Simulation summary

PBE gives InAl5 in No. 10 a mean In-site bond distance (CN = 12) of 3.009 angstrom.
LDA predicts that Ag3Cu3In2 in Pm has a mean In-site bond distance (CN = 12) of 2.791 angstrom.